Simulation summary

Crystal  Space group  Method  Softest optical mode frequency at q = 0 (negative if unstable) [cm-1]
BaO3  Aea2, no. 41  hybrid DFT (HSE06)  55.21
ordered In0.8Ga0.2P  I-4, no. 82  DFT (r2SCAN)  80.24